[HSE] mercury zinc telluride (HgZn4Te5) in I-4m2, Bi on the Te site (site 1 of 3), 1 out of 25: theoretical largest gap near EF = 0.946 eV, theoretical E_gap (HOMO-LUMO) = 0.127 eV, maximum spin magnetic moment on a single atom = 0.239 μ_B
[MACE-MPA-0 (machine-learned potential)] Zr2TiV6Mn3 intermetallic in Immm: Debye temperature from elastic constants = 337.8 K
[HSE] beryllium zinc selenide (BeZn3Se4) in I-42m, (100)-oriented surface, thickness t = 5.5 Å: theoretical energy gap = 1.57 eV
[r²SCAN] sodium strontium vanadium fluoride (NaSrVF6) in P312, neutral missing F atom, 27 atoms per supercell: total spin moment per cell = 7 μ_B, maximum spin magnetic moment on a single atom = 2.076 μ_B
[HSE] Co2NiCu intermetallic in R3m, (11-20)-oriented surface, thickness t = 3.7 Å (remark: doubtful: it includes the strain energy of another functional's geometry): surface energy γ = 1.64 J m⁻²
[optB88-vdW] In2GaBSb4 in Pm: density of states within about 0.4 eV of the Fermi energy = 0.152 states/eV per atom
[r²SCAN] Zn2GaPN4 in I-4: ΔEf = -0.59 eV per atom
[HSE] rubidium magnesium antimonide (RbMgSb) in P4/nmm, (100)-oriented surface, thickness t = 7.3 Å: theoretical min. direct gap = 1.273 eV
[r²SCAN] barium lead tantalum oxide (BaPbTa2O6) in Cmmm, S on the O site (6-fold site), 1 out of 18: unit cell dimension a = 5.752 angstrom, length of lattice vector b = 5.781 angstrom, lattice parameter c = 8.446 angstrom, average distance from the impurity site to the 2 nearest atoms = 2.271 angstrom, relative change in mean atomic volume = 3.588 %
[SOGGA] V6Ni3Pt intermetallic in Amm2: density of states within about 0.4 eV of the Fermi energy = 0.943 states/eV per atom
[GGA-PBEsol] CaAu2Al intermetallic in Pnma, (100)-oriented surface, thickness t = 7.5 Å: E_vac − EF = 4.31 eV
[LDA] Cr23C6 in Fm-3m, N substituting for C, 1 in 6: density of states within about 0.4 eV of the Fermi energy = 0.882 states/eV per atom
[optB88-vdW] Na4C4P3N in Fmm2 (remark: doubtful: it includes the strain energy of another functional's geometry): formation energy referenced to the Pmmn phases of NaCN and NaCP = 46.69 meV per atom
[vdW-DF-C09] RbKMnF6 in F-43m, (110) surface, 8.8 Å film: maximum spin magnetic moment on a single atom = 2.598 μ_B
[GGA-PBEsol] Nb5Mo4Fe intermetallic in P4/mmm: lowest zone-center optical phonon frequency (negative if imaginary) = 50.19 cm⁻¹
[r2SCAN-L] Pb4SnS3Se2 in Cm, Bi on the Se site (next to 6 Pb), 1 out of 6 (remark: doubtful: it includes the strain energy of another functional's geometry): substitution energy E_sub = 2.48 eV